Computed values

crystal & space group & case & theory & result \\
\hline
1T-titanium(IV) selenide & P-3m1 & at 6 GPa & optB88-vdW & lowest optical-branch frequency at the BZ center (negative for an imaginary mode) 146.9 cm^-1 \\
SbInSe2Te & R3m & - & PBE+D3(BJ) & isotropic shear modulus μ (Hill approximation) 13.84 GPa; E$_{VRH}$ 36.85 GPa; c$_{11}$ 74.25 GPa; c$_{12}$ 34.44 GPa; c$_{13}$ 23.40 GPa; c$_{33}$ 39.21 GPa \\